Computed values

Si$_2$GeC (P$\bar{4}$m2) | GGA-PBE | atomic volume 15.3 Å3/atom
ZrReS$_4$ (P$\bar{6}$m2), +0.5% biaxial strain in the (0001) plane | r2SCAN+SOC | density of electronic states g(E) within roughly 0.2 eV on either side of the Fermi level 0.529 states/eV per atom
rhombohedral CsGeCl3 (R3m), +1.5% uniaxial strain along [1-100], other dimensions held | GGA-PBE (remark: doubtful) | mean electronic dielectric constant ε$_∞$ 3.589 | long-wavelength refractive index n$_∞$ averaged over polarisation directions 1.895
Cd$_2$Bi (P6/mmm) | GGA-PBE | atomic volume 27.0 Å3/atom
ordered Hf$_{0.25}$Zr$_{0.75}$O$_2$ (Pmmm), at 9 GPa | GGA-PBE (remark: doubtful) | hole eff. mass (directional harmonic avg.) 0.705 m_0
In$_2$AlP$_2$As (Cm), +1% uniaxial strain along [010] | LDA | atomic volume 24.2 Å3/atom
InCu$_3$O$_2$ (Pmma), at 4 GPa | MACE-MPA-0 (machine-learned potential) | atomic volume 14.4 Å3/atom
GaSe, 2D sheet | PBE+D4 | hole eff. mass (directional harmonic avg.) 3.151 m_0